{"compound": "ZrSnHf2Si2O12", "space_group": "C2", "method": "MACE-MPA-0 (machine-learned potential)", "formation energy per atom [eV/atom]": -2.89}
{"compound": "NaLiH4N2", "space_group": "Fdd2", "method": "PBE", "remark": "doubtful: it includes the strain energy of another functional's geometry", "formation energy per atom [eV/atom]": -0.42}
{"compound": "Pt2Si", "space_group": "I4/mmm", "method": "PET-OMat-S (machine-learned potential)", "formation energy per atom [eV/atom]": -0.71, "lab value": "formation enthalpy = -213.4 kJ/mol, or -0.73719 eV/atom"}
{"compound": "TaReSi4", "space_group": "C2/m", "method": "PBEsol", "remark": "doubtful: it includes the strain energy of another functional's geometry", "formation energy per atom [eV/atom]": -0.48}
{"compound": "ZrTi2N3", "space_group": "C2/c", "method": "LDA", "formation energy per atom [eV/atom]": -2.37}
{"compound": "Na2Li2B2O5", "space_group": "P1", "method": "PBE", "formation energy per atom [eV/atom]": -2.18}
{"compound": "Mo2S3Se", "space_group": "P2_1/m", "method": "LDA", "remark": "doubtful: it includes the strain energy of another functional's geometry", "formation energy per atom [eV/atom]": -1.00}
{"compound": "Ta3Sb", "space_group": "Pm-3n", "method": "SevenNet-0 (machine-learned potential)", "formation energy per atom [eV/atom]": -0.11}
{"compound": "NbMo2", "space_group": "P-3m1", "method": "r2SCAN+rVV10", "remark": "doubtful: it includes the strain energy of another functional's geometry", "formation energy per atom [eV/atom]": -0.07}
{"compound": "In2SeS", "space_group": "P-3m1", "system": "sheet, 1 layer", "method": "r2SCAN+D4", "formation energy per atom [eV/atom]": -0.66}
{"compound": "Nb2WCrN2", "space_group": "P4mm", "method": "r²SCAN", "formation energy per atom [eV/atom]": -0.84}
{"compound": "TiSnS4", "space_group": "C2/m", "system": "freestanding sheet, 1 ML", "method": "optB88-vdW", "formation energy per atom [eV/atom]": -0.91}